Simulation summary

Compound, Symmetry, System, Method, Result
ordered Sn0.25Si0.25Ge0.5, #25, -0.8% [100] uniaxial strain, r2SCAN, lattice constant a 4.082 Å; length of lattice vector b 4.135 Å; unit-cell parameter c 5.875 Å; calculated density 4.891 g cm⁻³; avg. NN distance r_NN 2.487 Å; minimum first-shell distance around Si 2.442 Å
NbGa, #11, -, r2SCAN, lattice constant a 3.547 Å; length of lattice vector b 3.743 Å; unit-cell parameter c 5.271 Å; calculated density 8.195 g cm⁻³; avg. NN distance r_NN 2.539 Å; average distance from Nb to its 11 nearest neighbors 2.909 Å
GaAl3N3P, Amm2, -, r2SCAN, lattice constant a 3.294 Å; length of lattice vector b 6.698 Å; unit-cell parameter c 9.234 Å; calculated density 3.645 g cm⁻³; avg. NN distance r_NN 1.983 Å; minimum first-shell distance around P 2.174 Å
YZr2N3, #164, -, r2SCAN, lattice constant a 3.298 Å; unit-cell parameter c 8.132 Å; calculated density 6.792 g cm⁻³; avg. NN distance r_NN 2.317 Å